{"formula": "LaYCo17", "sg": "R3m, no. 160", "xc": "DFT-r2SCAN", "mean Bader basin volume (La) [Å³]": 18.9, "mean Bader basin volume (Y) [Å³]": 14.2, "mean Bader basin volume (Co) [Å³]": 12.4}